Task: estimate the HSE06 result for L12 TaRh$_3$ (space group Pm$\bar{3}$m) (remark: doubtful: it includes the strain energy of another functional's geometry).
Answer: formation energy from the elements -0.80 eV atom⁻¹

Task: estimate the PET-OMAD-S (machine-learned potential) result for trigonal Al$_3$Ga$_3$P$_4$As$_2$ (space group P3m1).
Answer: formation energy from the elements -0.44 eV atom⁻¹

Task: estimate the r2SCAN+D3(BJ) result for rhombohedral CuSCO$_3$F$_3$ (space group R$\bar{3}$).
Answer: formation energy from the elements -1.31 eV atom⁻¹

Q: What does RPA@r2SCAN give for tetragonal La$_2$AsTe (space group P4/mmm)?
A: The formation energy from the elements is -1.67 eV atom⁻¹.

Task: estimate the PBEsol result for orthorhombic TiSi$_3$C$_4$ (space group Pmm2).
Answer: formation energy from the elements -0.14 eV atom⁻¹

Q: What does PBEsol give for tetragonal TaAs (space group I4$_1$md)?
A: The formation energy from the elements is -0.61 eV atom⁻¹.

Task: estimate the PBEsol result for orthorhombic Ti$_2$Fe (space group Cmcm).
Answer: formation energy from the elements -0.30 eV atom⁻¹

Q: What does r2SCAN give for orthorhombic SrHN (space group Cmcm)?
A: The formation energy from the elements is -0.81 eV atom⁻¹.

Experiment gives TiAl3 (I4/mmm) a formation enthalpy of -142.3 kJ/mol, or -0.3687 eV/atom (γ).
Q: What does PBEsol give for D022 TiAl$_3$?
A: The formation energy from the elements is -0.41 eV atom⁻¹.

Task: estimate the OFR2 result for orthorhombic ScMgAl (space group Imma).
Answer: formation energy from the elements -0.23 eV atom⁻¹

Q: What does PBEsol give for orthorhombic YSF (space group Pnma)?
A: The formation energy from the elements is -3.03 eV atom⁻¹.

Q: What does r2SCAN+D3(BJ) give for rhombohedral MgCdZn$_3$Te$_5$ (space group R3m)?
A: The formation energy from the elements is -0.61 eV atom⁻¹.

Task: estimate the LDA result for trigonal ZnGeTe$_2$ (space group P3m1).
Answer: formation energy from the elements -0.19 eV atom⁻¹

Q: What does r2SCAN give for tetragonal WMo$_2$Re (space group P4/mmm)?
A: The formation energy from the elements is 0.04 eV atom⁻¹.

Task: estimate the BEEF-vdW result for tetragonal YAg$_2$Si$_2$ (space group I4/mmm).
Answer: formation energy from the elements -0.33 eV atom⁻¹

Q: What does r2SCAN give for orthorhombic ordered AlP$_{0.4}$Sb$_{0.6}$ (space group Imm2)?
A: The formation energy from the elements is -0.41 eV atom⁻¹.

Task: estimate the HSE06 result for trigonal Fe$_5$Pb (space group P$\bar{3}$m1).
Answer: formation energy from the elements 0.14 eV atom⁻¹

Q: What does rVV10 give for monoclinic BiSbAlS$_4$Cl (space group Cm)?
A: The formation energy from the elements is -0.81 eV atom⁻¹.

Q: What does vdW-DF-cx give for trigonal ZrMoSe$_3$Te (space group P3m1)?
A: The formation energy from the elements is -0.78 eV atom⁻¹.

Q: What does r2SCAN give for monoclinic CaHfGeO$_5$ (space group C2/c)?
A: The formation energy from the elements is -3.01 eV atom⁻¹.

Q: What does r2SCAN give for Ni3Ag3Sn2 (space group P-6m2)?
A: The formation energy from the elements is 0.13 eV atom⁻¹.

Q: What does PET-OMat-S (machine-learned potential) give for tetragonal Ag$_5$Co (space group P4/mmm)?
A: The formation energy from the elements is 0.17 eV atom⁻¹.

Task: estimate the PET-OMAD-S (machine-learned potential) result for Y2IrSi2 (space group P4/mbm).
Answer: formation energy from the elements -1.02 eV atom⁻¹

Q: What does r2SCAN+D3(BJ) give for orthorhombic Ge$_2$Sb$_2$O (space group Cmc2$_1$)?
A: The formation energy from the elements is -0.27 eV atom⁻¹.